r²SCAN+U gives NiCoRuO4 (Imma) an elastic shear modulus of 58 GPa and an elastic modulus of 157 GPa.
r²SCAN+rVV10 gives zinc tin nitride (ZnSnN2) (P3m1, trigonal) an elastic shear modulus of 77 GPa and an elastic modulus of 203 GPa.
r2SCAN meta-GGA predicts that Y4Rh6PtGe6 (yttrium rhodium platinum germanide) (Im-3m, cubic) has an elastic shear modulus of 85 GPa and an elastic modulus of 213 GPa.
r²SCAN+U predicts that Mn7SiO16 (Cmmm, orthorhombic) has an elastic shear modulus of 131 GPa and an elastic modulus of 337 GPa.
r2SCAN meta-GGA predicts that bismuth dioxide (BiO2) (C2/c, monoclinic) has an elastic shear modulus of 46 GPa and an elastic modulus of 115 GPa.
r2SCAN meta-GGA gives LiAlW2N4 (Pnnm) an elastic shear modulus of 220 GPa and an elastic modulus of 527 GPa.
r²SCAN+U gives copper ferrite (CuFe2O4) (P4122, tetragonal) an elastic shear modulus of 61 GPa and an elastic modulus of 166 GPa. When CuFe2O4 (phase not stated) is measured, the Young's modulus is 150 GPa (298 K, approximate).
r2SCAN meta-GGA gives CrRu3Si2 (chromium ruthenium silicide) (P-3m1, trigonal) an elastic shear modulus of 157 GPa and an elastic modulus of 394 GPa.
r²SCAN+rVV10 predicts that cobalt bromide (CoBr2) (I-42d, tetragonal) has an elastic shear modulus of 9 GPa and an elastic modulus of 23 GPa.
r2SCAN meta-GGA gives GeTcO4 (I41md, tetragonal) an elastic shear modulus of 114 GPa and an elastic modulus of 296 GPa.
r2SCAN meta-GGA gives TiGeO4 (Cmcm, orthorhombic) an elastic shear modulus of 65 GPa and an elastic modulus of 162 GPa.
r2SCAN meta-GGA gives NbNiB (Pnma) an elastic shear modulus of 171 GPa and an elastic modulus of 423 GPa.
r2SCAN meta-GGA gives BaPt2Si2 (barium platinum silicide) (I4/mmm, tetragonal) an elastic shear modulus of 19 GPa and an elastic modulus of 50 GPa.
r2SCAN meta-GGA gives LuNi3H (lutetium nickel hydride) (Pm-3m, cubic) an elastic shear modulus of 61 GPa and an elastic modulus of 163 GPa.
r2SCAN meta-GGA gives BiOsO4 (bismuth osmium oxide) (P-1, triclinic) an elastic shear modulus of 67 GPa and an elastic modulus of 173 GPa.
r2SCAN meta-GGA predicts that Zr3Rh2In3 intermetallic (P-62m, hexagonal) has an elastic shear modulus of 60 GPa and an elastic modulus of 155 GPa.
r2SCAN meta-GGA predicts that Tl6Ba6Hf4IrTa7O36 (R-3m, rhombohedral) has an elastic shear modulus of 77 GPa and an elastic modulus of 200 GPa.
r2SCAN meta-GGA predicts that iron palladium (FePd) (P21/m, monoclinic) has an elastic shear modulus of 44 GPa and an elastic modulus of 121 GPa.
r2SCAN meta-GGA gives MnAlB4 (manganese aluminum boride) (P6/mmm, hexagonal) an elastic shear modulus of 149 GPa and an elastic modulus of 352 GPa.
r²SCAN+rVV10 gives CdTh5Se4 (cadmium thorium selenide) (I4/m, tetragonal) an elastic shear modulus of 29 GPa and an elastic modulus of 80 GPa.
r2SCAN meta-GGA predicts that MnCo3Ge (manganese cobalt germanide) (R3m, rhombohedral) has an elastic shear modulus of 74 GPa and an elastic modulus of 195 GPa.
r²SCAN+U predicts that CsFe3Ti3F22 (P1) has an elastic shear modulus of 12 GPa and an elastic modulus of 31 GPa.
r²SCAN+U gives SrV2O5 (strontium vanadium oxide) (Cccm, orthorhombic) an elastic shear modulus of 39 GPa and an elastic modulus of 102 GPa.
r2SCAN meta-GGA gives HfNbFe4Sn2 intermetallic (P4/mmm, tetragonal) an elastic shear modulus of 82 GPa and an elastic modulus of 205 GPa.